Calculated properties

compound	space group	method	calculated VBM–CBM gap [eV]
orthorhombic Ba2La2Se5	Cmce	HSE	2.13
orthorhombic BaW2O6(TeO3)	Pnma	HSE	4.26
LiAg4F5	I4	HSE	1.67
hexagonal Y3WO6(BO3)	P63	HSE	4.90
tetragonal Ni3Pt5	P4/mmm	r²SCAN	0.00
Mg2ScO2(BO3)	Pbam	r²SCAN	5.27
Ba3YIr2O9	P63/mmc	HSE	0.00
MgAgAs-type LuNiSb	-	HSE	0.34
orthorhombic Pt5Sn	Cmmm	r²SCAN	0.00
Rb3Ce2MnS6	C2/m	HSE	0.47
orthorhombic Ca3Br5Cl	Cmmm	HSE	5.82
trigonal Cs3Cu2MnCl9	P-3m1	r2SCAN+U+rVV10	0.00
monoclinic Cu2GeTe3	Cc	HSE	0.19
orthorhombic CsCeCoS3	Cmcm	r2SCAN+rVV10	0.00
trigonal CsMnSbCl6	P312	HSE	4.31
Sn2ClF3	P213	r²SCAN	4.00
tetragonal Sr2MnO3Br	P4/nmm	HSE	0.72
C5H8Cl3MnNO	P21/c	HSE	3.21
Na2ScPuSe4	P2/m	HSE	1.57
monoclinic C26H20CoN10S2	C2/m	HSE	3.62
L12 TaCo3	Pm-3m	r²SCAN	0.00
monoclinic NiTiSnSe3	P21/m	HSE	0.22
orthorhombic Ni5Pt	Amm2	HSE	0.00
trigonal Ba3Au2Zn2P4	P-3m1	HSE	0.00